Simulation summary

formula, case, functional, remark, harmonic wavenumber (intensity-weighted mean) [cm-1]
a-SiO2 (4.1 OH/nm²), "band of the Si-O stretch of O bonded to Hf and Si (mixed with the bend of OH bonded to Si; 2 modes per cell) at the reacting site before the step O-H* + O-Hf(NEtMe)3* → (O)2Hf(NEtMe)2* + HNEtMe (earlier: Hf(NEtMe)4 binds at O-H and loses NEtMe as HNEtMe), cell area 1.5 nm²", PBEsol, "such values missed their lab check in r2SCAN+rVV10; one small patch, and a learned potential made the glass", 971